SiC in F-43m, P on C's site at the antiphase boundary on (110), after sliding sideways from the ideal structure, charge +1 by DFT (r2SCAN) => shortest interatomic distance from P at the site adjacent to the fault plane (closest site) 1.79 Å, shortest bond length of P in the bulk-like region away from the fault 2.143 Å